- H₂IRb (space group Pmmn): r²SCAN hole mass (harmonic mean over directions) 1.524 m_e
- AgBaIn₆ (space group P4/mmm): HSE (remark: without LO-TO splitting) top optical phonon 172 cm⁻¹
- Co₄FeMn (space group P3m1): SevenNet-l3i5 (machine-learned potential) lowest optical phonon at the zone centre (negative if imaginary) 79.17 cm⁻¹
- AsCs₂F₆Rb (space group Fm-3m), +1.6% uniaxial strain along [110], other dimensions held: GGA-PBEsol energy relative to the unstrained cell 0.739 meV/atom, uniaxial stress, positive in tension 0.690 GPa
- MgSSeZn (space group I4₁md): PET-MAD-S 1.6 (machine-learned potential) volume 18 Å³ per atom
- Se₂Sr (space group C2/c): r²SCAN volume 29 Å³ per atom
- AuCuNi₂ (space group Cmmm): GGA-PBEsol density of states within about 0.2 eV of the Fermi level 1.213 states/eV per atom, spin polarisation near the Fermi level -43.90 %, shear modulus (Hill average) 68.62 GPa, Young's modulus (Hill average) 184.4 GPa, largest spin moment on one atom 0.258 μB, Drude plasma energy (mean over directions) 5.546 eV
- In2ZnSnN4 (space group Pm): MACE-MPA-0+D3(BJ) (machine-learned potential) bulk modulus 130 GPa
- IrOPY (space group P4/nmm): GGA-PBEsol resistivity at 300 K 41 μΩ cm
- I₂O₂Pb₂Sr (space group C2/m): r2SCAN+rVV10 density 6.635 g/cm³, mean distance to the nearest neighbour 2.555 Å, lattice constant a 13.42 Å, lattice constant b 4.102 Å, lattice constant c 8.702 Å, β of the conventional cell 124.6 °
- Sr4ZnAu (space group P4/mmm): PBEsol+SOC density of states within about 0.2 eV of the Fermi level 1.263 states/eV per atom
- B4NPAs2 (space group Pm): LDA calculated band gap 0.2 eV
- ZnSnO3 (space group C2/m): LDA calculated band gap 0.8 eV [expt.: ZnSnO3 (phase not stated): band gap 3.5 eV (1e+20 carriers per cm³)]
- MoPt₂ (space group Immm), -1% uniaxial strain along [100]: PBEsol+SOC calculated band gap 0.0 eV
- Ba2ZrNbO6 (space group Fm-3m): GGA-PBEsol (remark: doubtful: two programs disagree under PBEsol) lowest optical phonon at the zone centre (negative if imaginary) 107.6 cm⁻¹
- AlBi₂O₆Sc (space group R3): N12-SX calculated smallest direct gap 4.341 eV